Within r2SCAN, a neutral sulfur vacancy defect in trigonal La3Te2S (P-3m1) (24 atoms per supercell) is found to have a density of states within about 0.4 eV of the Fermi energy of 0.658 states/eV per atom.
Within HSE06, a neutral yttrium vacancy defect (site 1 of 3) in hexagonal Y7Rh3 (P6_3mc) (40 atoms per supercell) is found to have a density of states within about 0.4 eV of the Fermi energy of 0.734 states/eV per atom.
A neutral ruthenium vacancy defect (8-fold site) in rhombohedral Sc4Ru3Ga (R-3m) (32-atom supercell, referenced to the pure elements) was studied in HSE06 (remark: doubtful: it includes the strain energy of another functional's geometry), where its E_f equals 2.08 eV.
Within r²SCAN+rVV10, a neutral nickel vacancy defect in tetragonal LiNi2P2 (I4/mmm) (25-atom supercell, referenced to the pure elements) is found to have an E_f of 1.29 eV.
Within GAM, Cu5AgZnO8 (Immm) (remark: doubtful: the cell and its end members may not have kept one structure) is found to have an excess enthalpy over a mechanical mixture of Fm-3m Cu6ZnO8 and Fm-3m Ag6ZnO8 of 2.633 meV/atom.
Within LDA, hexagonal Mn4AlSnC2 (P-6m2) (remark: not the ground state) is found to have a net magnetization of 0.95 μ_B/atom.
The (110) surface of cubic WCr (Pm-3m) (4.2 Å thin film) was studied in LDA, where its density of states within about 0.2 eV of the Fermi energy equals 1.249 states/eV per atom.
Within MACE-MPA-0 (machine-learned potential), a platinum substitutional on iridium (site 1 of 3) in monoclinic MgSc6Ir5 (C2/m) (1 in every 10 substituted) is found to have a substitutional energy of -0.42 eV.
The (10-10) surface of Y2Ir3Ga (P63/mmc) (9.5 Å film) was studied in r2SCAN, where its electron work function equals 3.44 eV.
A neutral tungsten vacancy defect (15-fold site) in rhombohedral V9W4 (R-3m) (52 atoms per supercell) was studied in HSE06, where its density of states within about 0.4 eV of the Fermi energy equals 0.566 states/eV per atom.
The (010) surface of SrNiF4 (Cmc21) (7.2 Å film) was studied in r2SCAN (remark: not the ground state), where its E_vac − E_CBM equals 3.52 eV.
monoclinic LiH3O2 (C2/m) was studied in HSE06+BSE, where its E_B of the lowest-lying direct exciton equals 1.385 eV, its excitation energy of the lowest-lying bright excitonic state equals 5.679 eV and its refractive index at λ = 589 nm from the Bethe–Salpeter equation equals 1.619. In experiments on it, the refractive index is 1.46 (monoclinic, at 589 nm, least principal value, 298 K).
Within r²SCAN+SOC, In substituting for V in VIr3 (Pm-3m) (1 in 8) is found to have a density of states within about 0.4 eV of the Fermi energy of 0.587 states/eV per atom.
The (11-20) surface of rhombohedral BaReF6 (R-3m) (3.7 Å thin film) was studied in HSE06, where its net magnetization equals 0.38 μ_B/atom.
Within PBEsol, the (001) surface of tetragonal Mn2Co (I4_1/amd) (15.6 Å thin film) (remark: not the ground state; doubtful) is found to have a γ_surf of 3.04 J/m2.
Within r²SCAN+SOC, tetragonal BaCaPt (P4/nmm) is found to have a mean atomic volume of 31.1 Å3/atom.
A sheet of MoReS3Se (Cm) (1 layer) was studied in optB88-vdW (remark: doubtful), where its electron work function equals 4.20 eV.
Within PBEsol+D3, the (11-20) surface of rhombohedral CsO3Br (R3m) (6.4 Å thin film) (remark: doubtful: it includes the strain energy of another functional's geometry) is found to have a γ_surf of 0.35 J/m2.
Neutral nickel on the iridium site in orthorhombic Ti3Ir2NiInAl2 (Amm2) (27-atom supercell, referenced to the pure elements) was studied in SevenNet-l3i5 (machine-learned potential), where its E_f equals 0.78 eV.
Si substituting for As in K3Ag3As2 (R-3m) (1 in 8) was studied in LAK, where its total spin moment m_s of the cell equals 1 Bohr magnetons and its maximum atom-resolved spin moment equals 0.158 Bohr magnetons.
Zr2VS4Te2 (Cm) was studied in PBEsol+DMFT, where its largest persistent d-electron local moment in the paramagnet equals 1.474 Bohr magnetons and its instantaneous d-shell moment (maximum over sites) equals 2.165 Bohr magnetons.
The (100) surface of monoclinic Y2Sc3GaN6 (C2/m) (20.6 Å thin film) was studied in rVV10, where its E_vac − E_CBM equals 3.02 eV.
Within PBEsol, the (10-10) surface of hexagonal YNi2In (P6_3/mmc) (3.8 Å thin film) is found to have a theoretical E_g of 0.00 eV.
monoclinic V3PtN (C2/m) was studied in PBEsol (remark: without LO-TO splitting), where its ω_max(Γ) equals 679 cm⁻¹.
Within r2SCAN, the (100) surface of orthorhombic W5Ag3 (Immm) (6.7 Å thin film) (remark: doubtful: the cells may differ in a second way, such as a distortion that only some of them made, so their differences needn't come from the stated change) is found to have a γ_surf of 1.89 J/m2.
An iron substitutional on cobalt in triclinic Ti2CoIn (P-1) (1 in every 6 substituted) was studied in r2SCAN, where its cell length a equals 3.137 angstrom, its lattice parameter b equals 6.364 angstrom, its c equals 6.941 angstrom, its average distance from the dopant site to its 9 nearest neighbors equals 2.547 angstrom and its per-atom volume change ΔV/V_0 equals 0.056 %.
A neutral tantalum vacancy defect in tetragonal TaCo2Ni (P4/mmm) (32-atom supercell, referenced to the pure elements) was studied in SevenNet-0 (machine-learned potential), where its E_f equals 2.85 eV.
monoclinic LaScNiS3 (P2_1/m) was studied in PBEsol, where its mean atomic volume equals 19.0 Å3/atom.
The (100) surface of monoclinic Ti3MoN2 (C2/m) (4.2 Å thin film) was studied in PBEsol, where its density of states within about 0.2 eV of the Fermi energy equals 1.005 states/eV per atom.
tetragonal BaAg2InSe4 (I-42m) was studied in r²SCAN+D3(BJ)-ATM+SOC (remark: doubtful: it includes the strain energy of another functional's geometry), where its E_f equals -0.89 eV atom⁻¹.
Within r²SCAN+D4+SOC, the (11-20) surface of rhombohedral Mg2STe (R3m) (10.6 Å thin film) (remark: doubtful: it includes the strain energy of another functional's geometry) is found to have a γ_surf of 0.44 J/m2.
The (001) surface of BaPdGe (P213) (6.7 Å film) was studied in WC, where its electron work function equals 2.60 eV.